r2SCAN meta-GGA gives Ga<sub>3</sub>Ge<sub>2</sub>PtSc<sub>2</sub>Y(010) surface [Amm2] (film thickness 11.9 Å) a mean nearest-neighbour (NN) spacing of 2.672 Å, a z<sub>max</sub> − z<sub>min</sub> of the slab's atomic positions of 10.48 Å and a minimum interatomic distance of 2.548 Å. r2SCAN meta-GGA predicts that the (100) surface of IrPd3 [I4/mmm] (5.8 Å film) has a mean nearest-neighbour (NN) spacing of 2.679 Å, a z<sub>max</sub> − z<sub>min</sub> of the slab's atomic positions of 3.930 Å and a minimum interatomic distance of 2.647 Å. r2SCAN meta-GGA gives AgAu<sub>2</sub>Zn(11-20) surface [R-3m] (film thickness 8.6 Å) a mean nearest-neighbour (NN) spacing of 2.666 Å, a z<sub>max</sub> − z<sub>min</sub> of the slab's atomic positions of 7.212 Å and a minimum interatomic distance of 2.584 Å. HSE06 hybrid DFT predicts that the (110) surface of NaBaHgBi [F-43m] (8.5 Å film) has a mean nearest-neighbour (NN) spacing of 3.395 Å, a z<sub>max</sub> − z<sub>min</sub> of the slab's atomic positions of 6.710 Å and a minimum interatomic distance of 3.244 Å. HSE06 hybrid DFT predicts that Sb<sub>2</sub>Zn(001) surface [P2<sub>1</sub>/c] (film thickness 12.9 Å) has a mean nearest-neighbour (NN) spacing of 2.632 Å, a z<sub>max</sub> − z<sub>min</sub> of the slab's atomic positions of 12.33 Å and a minimum interatomic distance of 2.578 Å. r2SCAN meta-GGA gives Ag<sub>3</sub>Au<sub>4</sub>Sn<sub>2</sub>(110) surface [C2/m] (film thickness 7.7 Å) a mean nearest-neighbour (NN) spacing of 2.819 Å, a z<sub>max</sub> − z<sub>min</sub> of the slab's atomic positions of 6.421 Å and a minimum interatomic distance of 2.787 Å. r2SCAN meta-GGA gives Hg<sub>2</sub>La(11-20) surface [P6/mmm] (film thickness 10.0 Å) a mean nearest-neighbour (NN) spacing of 3.072 Å, a z<sub>max</sub> − z<sub>min</sub> of the slab's atomic positions of 8.033 Å and a minimum interatomic distance of 2.849 Å. r2SCAN meta-GGA gives Cu<sub>4</sub>Pt<sub>3</sub>(11-20) surface [R3m] (film thickness 4.0 Å) a mean nearest-neighbour (NN) spacing of 2.510 Å, a z<sub>max</sub> − z<sub>min</sub> of the slab's atomic positions of 2.627 Å and a minimum interatomic distance of 2.343 Å. r2SCAN meta-GGA gives L12 Cu<sub>3</sub>Pt(311) surface (film thickness 6.6 Å) a mean nearest-neighbour (NN) spacing of 2.511 Å, a z<sub>max</sub> − z<sub>min</sub> of the slab's atomic positions of 5.307 Å and a minimum interatomic distance of 2.480 Å. r2SCAN meta-GGA predicts that InMg<sub>2</sub>Ru(0001) surface [P6<sub>3</sub>/mmc] (film thickness 16.7 Å) has a mean nearest-neighbour (NN) spacing of 2.708 Å, a z<sub>max</sub> − z<sub>min</sub> of the slab's atomic positions of 15.26 Å and a minimum interatomic distance of 2.668 Å. GGA-PBEsol predicts that Co<sub>3</sub>GaMg<sub>2</sub>(10-10) surface [P6<sub>3</sub>/mmc] (film thickness 12.6 Å) has a mean nearest-neighbour (NN) spacing of 2.470 Å, a z<sub>max</sub> − z<sub>min</sub> of the slab's atomic positions of 11.29 Å and a minimum interatomic distance of 2.236 Å. GGA-PBEsol gives selenium(010) surface [Cmcm] (film thickness 7.8 Å) a mean nearest-neighbour (NN) spacing of 2.439 Å, a z<sub>max</sub> − z<sub>min</sub> of the slab's atomic positions of 6.455 Å and a minimum interatomic distance of 2.350 Å. r2SCAN meta-GGA predicts that Co<sub>5</sub>V<sub>4</sub>(100) surface [I4/mmm] (film thickness 7.6 Å) has a mean nearest-neighbour (NN) spacing of 2.359 Å, a z<sub>max</sub> − z<sub>min</sub> of the slab's atomic positions of 6.602 Å and a minimum interatomic distance of 2.331 Å. r2SCAN meta-GGA gives MoNb<sub>8</sub>(110) surface [I4/mmm] (film thickness 13.8 Å) a mean nearest-neighbour (NN) spacing of 2.780 Å, a z<sub>max</sub> − z<sub>min</sub> of the slab's atomic positions of 11.47 Å and a minimum interatomic distance of 2.710 Å. GGA-PBEsol gives a (100)-oriented film of Al<sub>3</sub>Ti<sub>2</sub>Zn (slab thickness of about 8 Å, indexed in the ordered cell, Al atoms nearest the surface replaced with Sn) a mean nearest-neighbour (NN) spacing of 2.721 Å, a thickness between the outermost atoms of 6.987 Å and a distance from a substituted site to the nearest host atom in the film of 2.789 Å. r2SCAN meta-GGA gives WC-type hafnium monosulfide(11-20) surface (film thickness 10.1 Å) a mean nearest-neighbour (NN) spacing of 2.567 Å, a z<sub>max</sub> − z<sub>min</sub> of the slab's atomic positions of 8.748 Å and a minimum interatomic distance of 2.532 Å.